Calculations on fcc platinum with PBE yield a bulk modulus of 250 GPa. Experiment gives Pt (Fm-3m) a bulk modulus of 278.3 GPa (298 K, isothermal).